* 8H-silicon carbide (P6_3mc, hexagonal), starting from P63mc structure 1: DFT (LDA) formation enthalpy -0.3 eV per atom [experiment: SiC (phase not stated): formation enthalpy -65.3 kJ/mol (298 K, marked uncertain)]
* TaNbN2 (P-3m1, trigonal): DFT-r2SCAN formation enthalpy -1.3 eV per atom
* TiTaRe2 (P4mm, tetragonal): DFT-r2SCAN formation enthalpy -0.3 eV per atom
* TaNb2 (Fd-3m, cubic): WC formation enthalpy 0.1 eV per atom
* Ba3MgS4 (Pm-3m): PET-OMAD-S (machine-learned potential) formation enthalpy -1.8 eV per atom
* TaTiMo2 (P2/m, monoclinic): optB88-vdW formation enthalpy -0.1 eV per atom
* NbAlC (P4/nmm, tetragonal): LAK (remark: doubtful: it includes the strain energy of another functional's geometry) formation enthalpy -0.3 eV per atom
* stishovite (silicon dioxide): DFT-PBEsol formation enthalpy -2.8 eV per atom [experiment: formation enthalpy -874.4 kJ/mol (stishovite, 298 K)]
* HfMoTi2N4 (P4mm, tetragonal): DFT-PBE (remark: doubtful: it includes the strain energy of another functional's geometry) formation enthalpy -1.3 eV per atom
* NaCl-type barium selenide: DFT-PBEsol formation enthalpy -2.1 eV per atom [experiment: formation enthalpy -89 kcal/mol (298.15 K)]
* In2NP (R3m): DFT-r2SCAN (remark: doubtful: it includes the strain energy of another functional's geometry) formation enthalpy 0.0 eV per atom
* TiAgAl2 (P4/mmm): DFT-PBE formation enthalpy -0.3 eV per atom